Computed values

Within PBEsol, B8 Cr1 W1 in #10 (1/1 superlattice) is found to have a computed band-gap energy of 0.0 eV.